At the DFT (PBEsol) level, O9Pb3SnTiZr (Cm) ((010) plane strained biaxially by -1%) shows an average electron effective mass of 0.35 m_0.

According to DFT-LDA, Br6CaK2Pb (Fm-3m) (remark: doubtful) has an average electron effective mass of 0.42 m_0.

At the HSE06 hybrid DFT level, NiAs-type BaO (P63/mmc) (-2% biaxial strain in the (10-10) plane) (remark: doubtful) shows an average electron effective mass of 0.56 m_0. Measurements on unstrained BaO (phase not stated) find an electron mass of 0.59 m_e (600 K, Hall mobility).

At the r²SCAN+D3(BJ) level, ruthenocene (C10H10Ru) shows an average electron effective mass of 1.35 m_0.

According to r2SCAN meta-GGA, H6Mg2Ru (Fm-3m) (-2% strain applied along the [111] axis) has an average electron effective mass of 0.72 m_0.

According to HSE06+D3(BJ), C4H5N3O5 (P-1) (remark: doubtful) has an average electron effective mass of 3.97 m_0.

At the rev-vdW-DF2 level, hexagonal SrNiO3 (P63/mmc) (at 9 GPa) shows an average electron effective mass of 1.12 m_0.

According to WC, cubic CaSiO3 perovskite (Pm-3m) has an average electron effective mass of 0.39 m_0.

At the mBJ level, ZrTiGe2O8 (I-4) (remark: doubtful) shows an average electron effective mass of 5.41 m_0.

According to rVV10, C14H8O2 (P2_1/c) (pressurized to 1.5 GPa) has an average electron effective mass of 2.34 m_0.

According to r2SCAN meta-GGA, Hg2PbTe4Zn (I-4) (remark: doubtful) has an average electron effective mass of 0.23 m_0.

At the DFT (PBEsol) level, zinc sulphide (P3m1) ((10-10) plane strained biaxially by +1%) shows an average electron effective mass of 0.17 m_0. Experiment gives unstrained ZnS (phase not stated) an electron mass of 0.27 m_e.